Calculated properties

Within PW6B95-D3(BJ)//ωB97X-D3(BJ), the gas-phase protolysis TaH2Cp2(OH) + H2O → TaHCp2(OH)2 + H2 (remark: the same calculation in ωB97M-V missed its lab check on activation energies; part of the path wasn't followed, so the barrier may be higher) is found to have a Δ‡H at 298 K (singlet PES, referenced to separated reactants) of 98.5 kJ/mol.